Calculated properties

Task: estimate the r2SCAN result for double perovskite Sr$_2$AlTaO$_6$.
Answer: energy released on reacting with solid Si 0.69 eV per Si atom and first-step mass gain due to Si uptake 10.8 %

Q: What does r2SCAN give for geikielite (MgTiO3) [R-3]?
A: The energy released on reacting with solid Si is 0.48 eV per Si atom and the first-step mass gain due to Si uptake is 17.1 %.

Task: estimate the r2SCAN result for La$_3$SiBi$_2$ [C2/m, no. 12] (species: Si).
Answer: energy released on reacting with solid Si 0.63 eV per Si atom and first-step mass gain due to Si uptake 1.1 %

Q: What does r2SCAN give for thorium brannerite (ThTi$_2$O$_6$)?
A: The energy released on reacting with solid Si is 0.94 eV per Si atom and the first-step mass gain due to Si uptake is 3.0 %.

Q: What does r2SCAN give for Ba$_2$TiO$_4$ [P2$_1$/c, no. 14]?
A: The energy released on reacting with solid Si is 0.73 eV per Si atom and the first-step mass gain due to Si uptake is 13.1 %.

Task: estimate the r2SCAN result for Ba$_2$LuNbO$_6$ [Fm-3m, no. 225].
Answer: energy released on reacting with solid Si 1.09 eV per Si atom and first-step mass gain due to Si uptake 8.1 %

Q: What does r2SCAN give for double perovskite Sr$_2$LuNbO$_6$?
A: The energy released on reacting with solid Si is 1.26 eV per Si atom and the first-step mass gain due to Si uptake is 6.1 %.

Task: estimate the r2SCAN result for corundum-type Mg$_4$Nb$_2$O$_9$.
Answer: energy released on reacting with solid Si 1.74 eV per Si atom and first-step mass gain due to Si uptake 6.6 %